Calculated properties

intermetallic Mg6In5Bi (Cmmm) by r2SCAN → Bader volume averaged over Mg sites 8.5 Å3, Bader volume averaged over In sites 37.5 Å3, Bader volume averaged over Bi sites 42.7 Å3
tantalum nickel selenide (TaNi2Se3) (P21/m) by r2SCAN+rVV10 → Bader volume averaged over Ni sites 11.9 Å3, Bader volume averaged over Ta sites 13.1 Å3, Bader volume averaged over Se sites 26.1 Å3
AlSiAs3 (Pnma) by r2SCAN → Bader volume averaged over Al sites 7.0 Å3, Bader volume averaged over Si sites 13.2 Å3, Bader volume averaged over As sites 27.2 Å3
K6IBr5 (C2/m) by r2SCAN+rVV10 → Bader volume averaged over K sites 22.1 Å3, Bader volume averaged over I sites 58.8 Å3, Bader volume averaged over Br sites 48.7 Å3